Formula  Symmetry  System  Method  Remark  Result
ordered GaSe0.5S0.5  P-6m2  substitutional cadmium impurity at the gallium site (Cd(Ga)) (next to 1 Ga and 3 Se), site fraction 1/16  PBE+D3(BJ)  -  a-axis length 3.727 Å; lattice parameter c 15.33 Å; average distance from the dopant site to its 4 nearest neighbors 2.574 Å; change in average atomic volume -0.274 %
(100)-oriented TaNbO5 surface  Pmn2_1  thickness t = 9.5 Å  LDA  -  E_vac − E_CBM 4.39 eV
ordered NbWS3Te0.5Se0.5  Pm  -  SCAN  doubtful  density of states N(E) averaged over approximately EF ± 0.4 eV 0.391 states/eV per atom
lithium hafnate (Li2HfO3)  C2/c  (010) surface plane, thickness t = 4.5 Å  GGA-PBE  -  E_vac − E_CBM 2.63 eV
NbW2SnS8  P-6m2  substitutional selenium impurity at the sulfur site (Se(S)) (site 2 of 4), site fraction 1/24  r²SCAN+rVV10  -  substitution energy E_sub 0.48 eV
SnSSe  C2/m  -  LDA+SOC  -  theoretical Eg (direct) 0.830 eV
ordered Ba0.5Sr0.5FCl  Imma  -  GGA-PBE  -  average distance between Ba and its 4 nearest neighbours 2.677 Å
(100)-oriented Ru2NiSi6 surface  Immm  thickness t = 3.9 Å  GGA-PBE  -  surface formation energy 1.21 J m-2
(100)-oriented SrPd2Ge2 surface  I4/mmm  thickness t = 4.4 Å  r²SCAN  -  surface formation energy 0.96 J m-2
(0001)-oriented 4H-germanium surface  -  film thickness: 19.7 Å, termination: H  GGA-PBEsol  doubtful: the gap is so narrow that the bands may be crossed or inverted  theoretical Eg (direct) 0.057 eV
(11-20)-oriented ordered Hf0.5Ti0.5N surface  P-6m2  thickness t = 7.5 Å  PET-MAD-S 1.6 (machine-learned potential)  -  surface formation energy 2.80 J m-2
(101)-oriented KInTe2 surface  I4/mcm  thickness t = 8.5 Å  HSE06@PBE  -  theoretical Eg (direct) 2.188 eV
WTeSe  P6_3mc  -  rev-vdW-DF2  -  density 9.408 g cm⁻³; mean nearest-neighbor separation 2.617 Å; a-axis length 3.423 Å; lattice parameter c 13.58 Å; average distance between Te and its 3 nearest neighbours 2.735 Å; average distance between Se and its 3 nearest neighbours 2.559 Å
TaNb2V3N6  P31m  -  r²SCAN  -  density of states N(E) averaged over approximately EF ± 0.4 eV 0.495 states/eV per atom
Mg3ZnO4  Pm-3m  neutral Mg vacancy, 32-atom cell  PBE+D3(BJ)+U  doubtful  total spin magnetic moment of the cell 2 μB
(100)-oriented Ca2Au2Pb surface  P4/mbm  thickness t = 11.7 Å  LDA  -  workfunction 3.17 eV
Ga3Te2Se  C2/m  substitutional iron impurity at the gallium site (Fe(Ga)) (next to 1 Ga, 2 Se and 1 Te), site fraction 1/18  PBE+D3(BJ)  -  substitution energy E_sub 1.84 eV
ordered CsHgSbSe1.5S1.5  Cm  -  LDA  -  orientationally averaged effective hole mass (harmonic average) 0.514 mₑ
ordered W0.25Mo0.75SSe  Pm  neutral missing selenium atom (V(Se)) (site 4 of 4), 24-atom supercell, referenced to the pure elements  rev-vdW-DF2  -  E_form 2.73 eV
TiMoN2  P-6m2  -  GGA-PBEsol  doubtful: it includes the strain energy of another functional's geometry  heat of formation -1.15 eV atom⁻¹
Y2BiO2  I4/mmm  -  GGA-PBEsol  doubtful  density of states N(E) averaged over approximately EF ± 0.2 eV 0.118 states/eV per atom
Cu2AlN2I  I-4m2  -  PBE+D3(BJ)  -  density of states N(E) averaged over approximately EF ± 0.2 eV 0.256 states/eV per atom
Sc6In2CN  Fm-3m  -  r²SCAN  -  mean atomic volume 18.2 Å³ per atom
(110)-oriented chalcopyrite copper gallium diselenide surface  I-42d  thickness t = 8.1 Å  GGA-PBE  -  mean nearest-neighbor separation 2.389 Å; extent of the slab's atomic coordinates along the surface normal 6.721 Å; minimum nearest-neighbour distance 2.339 Å